Calculated properties

With rev-vdW-DF2, we obtain for Al substituting for one Si atom at a depth of 2.1 Å in Sc-terminated ScSi(010) (axes c < a < b) (remark: this method missed its lab check on pure metals; run without spin, though it may be magnetic; reference state: run without spin, though it may be magnetic) a solute segregation energy (zero at the corresponding site 5.4 Å deep, negative where this site is more stable) of -0.11 eV.